CdSrGeTe4 (P-42m), (100) slab, 4.2 Å film
functional: PBEsol+D3
electron affinity: 3.88 eV